Simulation summary

non-crystalline Zr$_{31}$Sr$_{3.4}$O$_{65.5}$ by r2SCAN with HSE06's shift (remark: a learned potential made the glass) => calculated E$_g$ (Tauc) 5.21 eV, refractive index at 633 nm 2.138
non-crystalline GeAsTe (atomic ratio Ge:As:Te = 31:19:50) by DFT-HSE06 (remark: a learned potential made the glass) => calculated band gap excluding tail states 1.38 eV
non-crystalline GeSe (atomic ratio Ge:Se = 26:74) by DFT-r2SCAN (remark: a learned potential made the glass) => static dielectric constant 7.96
non-crystalline In$_{16.7}$Ga$_{15.9}$Zn$_{9.2}$O$_{58.2}$ by r2SCAN with HSE06's shift (remark: a learned potential made the glass) => refractive index at 633 nm 2.032